r2SCAN+U+rVV10 gives NaFe2Br8 in P-1 an electron DOS effective mass of 16 m_0, an effective density of states in the conduction band at 300 K of 1.5e+21 cm⁻³, a ΔE to next CB (same spin) of 1.23 eV, a hole eff. mass of 4.3 m_0, a density-of-states mass m_d* for holes of 6.0 m_0 and a hole effective density of states (Nv) at 300 K of 3.7e+20 cm⁻³.